Q: What does r²SCAN+rVV10 give for C on N's site in h-BN in P63/mmc?
A: The no. of unpaired e⁻ (charge 0) is 1, the no. of unpaired e⁻ (charge -1) is 0.0 and the local magnetic moment on the C atom in charge state 0, within its PAW sphere is 0.31 μB.